DFT results

r²SCAN run on GaAlNAs (112̄0) surface (P3m1), 5.4 Å thick layer finished: surface energy γ = 0.45 J m-2
PBE run on cubic strontium chloride (111) surface, 4.0 Å thick layer finished: surface energy γ = 0.21 J m-2
CHGNet 0.3.0 (machine-learned potential) run on ZrTiO4 (I-4m2), (100) surface, 7.8 Å film finished: surface energy γ = 0.53 J m-2
PBE run on wurtzite aluminum antimonide (101̄0) surface (P6₃mc), 3.8 Å thick layer finished: surface energy γ = 0.42 J m-2